According to r²SCAN, orthorhombic In$_2$S$_2$Se [Imm2] has a formation energy of -0.70 eV per atom.

At the LDA level, rhombohedral In$_3$GaSe$_6$ [R3] (remark: doubtful: it includes the strain energy of another functional's geometry) shows a formation energy of -0.44 eV per atom.

According to r2SCAN+D3(BJ)-ATM, monoclinic Hf$_3$SnO$_8$ [P2] (remark: doubtful: it includes the strain energy of another functional's geometry) has a formation energy of -3.32 eV per atom.

At the PBEsol level, Pb2BiInS5 [Cmc21] shows a formation energy of -0.52 eV per atom.

According to rev-vdW-DF2, monoclinic Sn$_2$TiSe$_4$Te$_2$ [C2/m] (remark: doubtful: it relaxed to a cell whose proportions differ from the given one's by over 8%) has a formation energy of -0.47 eV per atom.

At the RPA@r2SCAN level, tetragonal Mn$_4$BC [I422] shows a formation energy of -0.11 eV per atom.

According to OFR2, trigonal Ga$_3$AsSb$_2$ [P$\bar{3}$m1] has a formation energy of 0.00 eV per atom.

At the rev-vdW-DF2 level, orthorhombic Pb$_5$Se$_4$Te [Immm] shows a formation energy of -0.58 eV per atom.

At the PBEsol level, tetragonal GaNbO$_4$ [I$\bar{4}$m2] shows a formation energy of -2.33 eV per atom.

According to MACE-MPA-0 (machine-learned potential), rhombohedral LiInO$_2$ [R$\bar{3}$m] has a formation energy of -1.84 eV per atom.

At the rVV10 level, Sb2Sc2Se3STe2 [Cm] shows a formation energy of -0.92 eV per atom.

At the r²SCAN level, orthorhombic AuAgO$_2$ [Pmna] shows a formation energy of -0.21 eV per atom.

At the optB86b-vdW level, HfV2C2N [P3m1] (remark: doubtful: it includes the strain energy of another functional's geometry) shows a formation energy of -0.94 eV per atom.

According to r2SCAN+D3(BJ), monoclinic In$_4$AlSb$_3$P$_2$ [Cm] has a formation energy of -0.26 eV per atom.

According to MACE-MPA-0 (machine-learned potential), SrSb2HfO6 [R3] has a formation energy of -2.41 eV per atom.

According to r²SCAN, monoclinic Ag$_2$ZnSnSe$_3$S [Cm] has a formation energy of -0.44 eV per atom.